First-principles data

crystal & space group & case & method & remark & result & measured \\
\hline
sulfur(IV) fluoride & P2_12_12_1, orthorhombic & - & r2SCAN+rVV10 & - & lattice energy 45.2 kJ/mol & - \\
Ca3LaPd4 & P4/mmm, tetragonal & - & r²SCAN & - & formation energy -0.7 eV/atom & - \\
ordered AgIn0.9375Al0.0625SeS & C2, monoclinic & (20-3) facet & r²SCAN & - & surface energy 0.4 J/m2 & - \\
indium digermanate & P2_1/c, monoclinic & - & r²SCAN & - & electronic permittivity by r2SCAN 3.64 & - \\
PbGeS2 & P21/c & (010) surface & r²SCAN & - & surface energy 0.1 J/m2 & - \\
Ce2RhGe3 & Pmm2, orthorhombic & - & r²SCAN & - & net magnetic moment 0.1 μB/atom & - \\
AlB2-type zirconium boride & - & (10-11) facet & the study of adsorption in BEEF-vdW (on RPBE's structures) & - & spread of the adsorption energy of H over BEEF-vdW's ensemble 0.08 eV; spread of the adsorption energy of OH over BEEF-vdW's ensemble 0.21 eV; spread of the adsorption energy of H less that of OH over BEEF-vdW's ensemble 0.16 eV & - \\
double perovskite Ba2NiMoO6 & Fm-3m, cubic & element: O, face: (1 1 1), u: Mo 0 & r2SCAN+U with 0 eV on Mo & - & energy of a vacancy of O in a face 2.82 eV & - \\
Zr3Nb2Ge3 & P63/mcm & (10-12) surface & r²SCAN & - & surface energy 2.1 J/m2 & - \\
β-gadolinium dihydride & - & He_i & r²SCAN & in a cell of 18 atoms & binding energy of one added He atom -1.30 eV; volume that one added He atom takes up 4.6 Å³ & - \\
La5Nb2O12 & C2/m, monoclinic & - & r²SCAN & - & formation energy -3.5 eV/atom & - \\
ZrCoCu & Imma, orthorhombic & - & r²SCAN & - & formation energy -0.1 eV/atom & - \\
AgCd2GaSe2S2 & Cm, monoclinic & - & r2SCAN+rVV10 & - & density 5.26 g/cm³; energy above competing phases 84 meV/atom; cohesive energy 3.14 eV/atom & - \\
ordered Mg0.5Cd0.5Te & R3m, rhombohedral & - & r2SCAN+rVV10 & - & bulk modulus 40 GPa & - \\
cubic zinc monosulfide & - & - & r2SCAN+rVV10 & - & density-of-states mass of the electrons 0.20 mₑ; density-of-states mass of the holes 2.19 mₑ; electrons' least distance to the next band, among the states near their edge 3.97 eV; electron mass in the lightest direction 0.20 mₑ; electron mass in the heaviest direction 0.20 mₑ; distance from the electrons' edge to the other spin's 0.00 eV & electron mass 0.34 m_e (zincblende, average mass at zone centre) \\
V3Si2O8 & P2_1/c, monoclinic & - & HSE06 & - & theoretical least direct gap 0.70 eV & - \\